| compound | space group | method | remark | highest phonon wavenumber at q = 0 (without LO–TO splitting) [cm^-1] |
|---|---|---|---|---|
| Co2TaSi2 | I4/mmm | HSE12s | without LO-TO splitting | 579 |